First-principles data

crystal	space group	case	method	result
WMoSi$_{4}$	C2/m	under biaxial strain of +2.25% in the (001) plane	PBE	longest W bond length in the first coordination shell 2.690 angstrom; ε$_{zz}$ (z normal to the (001) plane) -0.984 %
TaWSe$_{4}$	C2/m	under biaxial strain of -1.5% in the (100) plane	PBE+D3(BJ)	longest W bond length in the first coordination shell 2.544 angstrom; ε$_{zz}$ (z normal to the (100) plane) 0.517 %
W$_{2}$TiRuO$_{8}$	Pm	under biaxial strain of +0.5% in the (001) plane	PBE	longest W bond length in the first coordination shell 2.082 angstrom; ε$_{zz}$ (z normal to the (001) plane) -0.600 %
W$_{3}$MoS$_{8}$	Imm2	under uniaxial strain of -1% in the [100] direction	PBE+D3(BJ)	longest W bond length in the first coordination shell 2.410 angstrom; mean transverse strain ε$_{trans}$ 0.168 %
W$_{6}$Mo	Fmmm	under uniaxial strain of +0.75% in the [010] direction	PBEsol	longest W bond length in the first coordination shell 2.738 angstrom; mean transverse strain ε$_{trans}$ -0.206 %
Hf$_{2}$W	Cmmm	under uniaxial strain of +1.2% in the [010] direction	PBEsol	longest W bond length in the first coordination shell 2.639 angstrom; mean transverse strain ε$_{trans}$ -0.332 %
TiWO$_{5}$	Amm2	-	LDA	longest W bond length in the first coordination shell 1.992 angstrom
W$_{2}$MoSi$_{6}$	C222	-	PBEsol	longest W bond length in the first coordination shell 2.662 angstrom
monoclinic tungsten diphosphide	-	under uniaxial strain of +2.4% in the [001] direction	r2SCAN	longest W bond length in the first coordination shell 3.172 angstrom; mean transverse strain ε$_{trans}$ -0.647 %
NbWMo$_{2}$S$_{8}$	Cm	under uniaxial strain of +1.2% in the [010] direction	PBE+D3(BJ)	longest W bond length in the first coordination shell 2.414 angstrom; mean transverse strain ε$_{trans}$ -0.242 %
Ti2VWSi8	C222	-1% biaxial strain in the (001) plane	r2SCAN	longest W bond length in the first coordination shell 2.765 angstrom; ε$_{zz}$ (z normal to the (001) plane) 0.354 %
ditungsten carbide	Pbcn	under uniaxial strain of +2.4% in the [001] direction	PBEsol	longest W bond length in the first coordination shell 2.120 angstrom; mean transverse strain ε$_{trans}$ -0.675 %